* sinoite (disilicon dinitride oxide), Cd at the Si position, 1 in 16: HSE06 computed width of the largest electronic gap close to E_F 4.260 eV, computed gap between the highest occupied and lowest unoccupied levels 1.116 eV, total spin magnetic moment of the cell 2 μB, max. atomic spin moment m_s 0.589 μB
* CuGaSnSe4 (copper gallium tin selenide) (space group I-4): LDA computed width of the largest electronic gap close to E_F 0.389 eV, computed gap between the highest occupied and lowest unoccupied levels 0.389 eV; vs expt.: CuGaSnSe4 (tetragonal): band gap = 1.42 eV
* KInBr3 (potassium indium bromide) (space group P-3), Sr at the K position (9-fold site), 1 in 8: r2SCAN+D3(BJ)-ATM computed width of the largest electronic gap close to E_F 1.932 eV, computed gap between the highest occupied and lowest unoccupied levels 0.300 eV
* Na5HCl4 (space group I4/mmm): HSE06 computed width of the largest electronic gap close to E_F 4.778 eV, computed gap between the highest occupied and lowest unoccupied levels 4.778 eV
* Cd6ZnS7 (space group F222): rev-vdW-DF2 computed width of the largest electronic gap close to E_F 0.936 eV, computed gap between the highest occupied and lowest unoccupied levels 0.936 eV
* K2PtBr4 (space group P4/mmm), Se substituting for Br, 1 in 16: HSE06 computed width of the largest electronic gap close to E_F 1.360 eV, computed gap between the highest occupied and lowest unoccupied levels 1.360 eV, total spin magnetic moment of the cell 1 μB
* In2Al5Sb7 (indium aluminum antimonide) (space group I-4m2): r2SCAN0 computed width of the largest electronic gap close to E_F 2.423 eV, computed gap between the highest occupied and lowest unoccupied levels 2.423 eV
* Ge2PtS2Te2, neutral Ge-on-Pt antisite in a sheet, 35-atom cell: HSE06 computed width of the largest electronic gap close to E_F 1.134 eV, computed gap between the highest occupied and lowest unoccupied levels 1.134 eV
* Mg2TeO5 (space group C2/c): DD-RSH-CAM computed width of the largest electronic gap close to E_F 6.690 eV, computed gap between the highest occupied and lowest unoccupied levels 6.690 eV
* GaAl2Te3 (space group C2/m): HSE06+D3(BJ) computed width of the largest electronic gap close to E_F 2.066 eV, computed gap between the highest occupied and lowest unoccupied levels 2.066 eV
* Ta2VO6 (tantalum vanadium oxide) (space group C2/m), neutral O vacancy (next to 1 Ta), 36-atom cell: TPSSh computed width of the largest electronic gap close to E_F 1.260 eV, computed gap between the highest occupied and lowest unoccupied levels 1.260 eV, total spin magnetic moment of the cell 12 μB, max. atomic spin moment m_s 2.641 μB
* ScPoBr (space group Pmmn), neutral Po antisite on the Sc site, 24-atom cell: HSE06+D3(BJ) computed width of the largest electronic gap close to E_F 0.217 eV, computed gap between the highest occupied and lowest unoccupied levels 0.217 eV, max. atomic spin moment m_s 0.365 μB
* ScBi3S6 (scandium bismuth sulfide) (space group R-3), Se at the S position (site 2 of 2), 1 in 24: r2SCAN+D3(BJ) computed width of the largest electronic gap close to E_F 2.131 eV, computed gap between the highest occupied and lowest unoccupied levels 2.131 eV
* spinel GeCu2O4, Co at the Cu position, 1 in 8: HSE06 (remark: not the ground state) computed width of the largest electronic gap close to E_F 2.841 eV, computed gap between the highest occupied and lowest unoccupied levels 2.841 eV, total spin magnetic moment of the cell 10 μB, max. atomic spin moment m_s 2.655 μB
* Zn2InPN4 (space group Pmn2_1): DD-r2SCANH computed width of the largest electronic gap close to E_F 3.274 eV, computed gap between the highest occupied and lowest unoccupied levels 3.274 eV
* Bi2Se3O10 (space group C2/c), Sb at the Se position (3-fold site), 1 in 6: DD-RSH-CAM (remark: doubtful) computed width of the largest electronic gap close to E_F 2.610 eV
* NaSeAsS (space group Cc), Rb at the Na position, 1 in 8: PBEsol+D3(BJ) computed width of the largest electronic gap close to E_F 1.081 eV, computed gap between the highest occupied and lowest unoccupied levels 1.081 eV
* Ba5Au2O8 (barium gold oxide) (space group I4/mmm): r2SCAN+SOC computed width of the largest electronic gap close to E_F 1.629 eV, computed gap between the highest occupied and lowest unoccupied levels 1.629 eV
* CsBeBr3 (cesium beryllium bromide) (space group Cmc2_1), Se at the Br position (next to 2 Be), 1 in 18: DSH (remark: doubtful) computed width of the largest electronic gap close to E_F 3.885 eV
* GaAl2P3 (space group P3m1), neutral P vacancy (next to 1 Al and 3 Ga), 24-atom cell: HSE06+D3(BJ) (remark: doubtful: the k-mesh, or the interpolation on it, may be too coarse) computed width of the largest electronic gap close to E_F 0.424 eV, total spin magnetic moment of the cell 0.500 μB, max. atomic spin moment m_s 0.059 μB
* scandium monosilicate (space group I4_1/amd), neutral Si vacancy, 32-atom cell: r2SCAN computed width of the largest electronic gap close to E_F 1.417 eV, computed gap between the highest occupied and lowest unoccupied levels 1.386 eV
* Hf2S3Se (space group P3m1), As at the S position (site 1 of 6), 4.17% As: rVV10 computed width of the largest electronic gap close to E_F 0.346 eV, computed gap between the highest occupied and lowest unoccupied levels 0.000 eV
* α-potassium octahydridotriborate: evGW0@r2SCAN computed width of the largest electronic gap close to E_F 9.292 eV, computed gap between the highest occupied and lowest unoccupied levels 9.292 eV
* PdGeSe3 (space group C2/m), Si at the Ge position, 1 in 6: r2SCAN computed width of the largest electronic gap close to E_F 1.020 eV, computed gap between the highest occupied and lowest unoccupied levels 1.020 eV